First-principles data

formula; symmetry; system; method; remark; E_ads per O atom (vs. ½ O2, negative = exothermic, ZPE excluded) [eV]
WSi2 (tungsten disilicide); I4/mmm; freestanding 0.68 nm (110) film, 3-atomic-layer slab, ordered O adsorption on the top side at a coverage of 5.6 × 10¹⁴ atoms/cm²; RPBE on rescaled r2SCAN geometries; not checked against measurements; -2.87
RuAl (ruthenium aluminide); Pm-3m; freestanding 1.9 nm (110) film, 9-atomic-layer slab, ordered O adsorption on the top side at a coverage of 7.9 × 10¹⁴ atoms/cm²; DFT-r2SCAN; "not checked against measurements; magnetic here, unlike the bulk, perhaps spuriously"; -3.31
CuAl2; I4/mcm; free-standing 0.99 nm thick (110) film, 9 atomic layers, both faces Al-terminated and cut 1.35 Å above the next Al layer, with 4.9 O atoms/nm² adsorbed in an ordered layer on the top face; RPBE on rescaled r2SCAN geometries; not checked against measurements; -3.80
Ru; P63/mmc; free-standing 2.99 nm thick (0001) film, 14 atomic layers, with 7.9 O atoms/nm² adsorbed in an ordered layer on the top face; DFT-r2SCAN; not checked against measurements; -2.84
RhAl (rhodium aluminide); Pm-3m; freestanding 0.63 nm (110) film, 3-atomic-layer slab, ordered O adsorption on the top side at a coverage of 8 × 10¹⁴ atoms/cm²; RPBE on rescaled r2SCAN geometries; not checked against measurements; -2.65
Cu; Fm-3m; free-standing 1.86 nm thick (111) film, 9 atomic layers, with 9 O atoms/nm² adsorbed in an ordered layer on the top face; DFT-r2SCAN; "not checked against measurements; magnetic here, unlike the bulk, perhaps spuriously"; -1.14
NiSi; Pnma; free-standing 1.17 nm thick (010) film, 7 atomic layers, with 3.5 O atoms/nm² adsorbed in an ordered layer on the top face; PBEsol on rescaled r2SCAN geometries; not checked against measurements; -3.61
CoSi2; Fm-3m; free-standing 0.71 nm thick (100) film, 5 atomic layers, both faces Si-terminated, with 7.1 O atoms/nm² adsorbed in an ordered layer on the top face; RPBE on rescaled r2SCAN geometries; not checked against measurements; -2.84
NiAl (nickel monoaluminide); Pm-3m; freestanding 1.07 nm (111) film, 13 atomic layers, Al-terminated on both sides, ordered O adlayer of 7.1 atoms/nm² on the top surface; PBEsol on rescaled r2SCAN geometries; not checked against measurements; -3.01
NbAs; I41md; free-standing 1.18 nm thick (001) film, 8 atomic layers, unlike faces with the top one Nb-terminated, with 8.3 O atoms/nm² adsorbed in an ordered layer on the top face; RPBE on rescaled r2SCAN geometries; not checked against measurements; -3.71